Cd substituting for Ag in Ba2AgZn4Al3 in P-4m2 (1 in 4) was studied in r²SCAN, where its density of states within about 0.4 eV of the Fermi level equals 0.495 states/eV per atom.